Calculated properties

Ba6IrPtAu2 (R3), neutral Pt interstitial, 30-atom cell; r2SCAN meta-GGA; density of states within about 0.4 eV of the Fermi level 0.588 states/eV per atom